Calculated properties

| crystal | space group | system | functional | remark | result |
|---|---|---|---|---|---|
| tetragonal W2FeB2 | P4/mbm, no. 127 | Al atom occupying a B lattice site (AlB), 1 out of 12 | vdW-DF-cx | doubtful: it includes the strain energy of another functional's geometry | substitution energy 3.2 eV |
| orthorhombic Ca2IrPdZn (100) | Imm2, no. 44 | 4.2 Å thin film | optB88-vdW | doubtful: it includes the strain energy of another functional's geometry | surface energy γ 1.3 J m-2 |
| tetragonal SrLa5In4 | P4/mmm, no. 123 | - | HSE06 | doubtful: it includes the strain energy of another functional's geometry | formation energy from the elements -0.5 eV atom⁻¹ |
| tetragonal Nb5Te4 | I4/m, no. 87 | Na atom occupying a Nb lattice site (NaNb) (12-fold site), 1 out of 15 | r2SCAN | - | substitution energy 2.0 eV |
| Ti3TaGa2C2 | P3m1 | (11-20) surface, 6.1 Å film | HSE06 | - | work function Φ 3.2 eV |
| orthorhombic InAl4PAs4 | Imm2, no. 44 | Mg atom occupying an Al lattice site (MgAl) (site 2 of 4), 1 out of 20 | PET-OMat-S (machine-learned potential) | - | substitution energy 0.4 eV |
| Li3HTeO4 | P21/m | neutral Te vacancy, 36-atom cell | rVV10 | - | cell spin magnetic moment 2 μB; largest single-site spin moment (m_max) 0.775 μB |
| monoclinic Ta3MoN4 (110) | P2/m, no. 10 | 10.0 Å thin film | HISS | - | work function Φ 4.4 eV |
| Ir2Al3 | P-3m1 | neutral Al vacancy (6-fold site), 45-atom cell | r2SCAN | - | density of states within about 0.4 eV of the Fermi energy 0.460 states/eV per atom |
| tetragonal Hf2TiO6 (001) | P42/mnm, no. 136 | 14.0 Å thin film | r2SCAN | - | surface energy γ 2.2 J m-2 |
| K2LaReN4 | I-4 | (100) surface, 9.1 Å film | PBEsol | - | surface energy γ 0.5 J m-2 |
| tetragonal MgWPd6 | P4/mmm, no. 123 | - | HSE06 | - | density of states within about 0.4 eV of the Fermi energy 0.267 states/eV per atom |